First-principles data

HfSiO$_{4}$ (hafnium silicate) in #166, under biaxial strain of +0.75% in the (0001) plane | r2SCAN (remark: doubtful) | hole conductivity effective mass (directional harmonic mean) 1.905 m_0
Al$_{8}$Te$_{2}$Se$_{3}$S$_{3}$ in #8 | LDA | hole conductivity effective mass (directional harmonic mean) 0.660 m_0
Mo3WSe8 in Pmm2, -1.5% biaxial strain in the (010) plane | r2SCAN+rVV10 | hole conductivity effective mass (directional harmonic mean) 0.950 m_0
Ba$_{4}$InNbO$_{8}$ in #12, at 12 GPa | PBE (remark: doubtful) | hole conductivity effective mass (directional harmonic mean) 1.512 m_0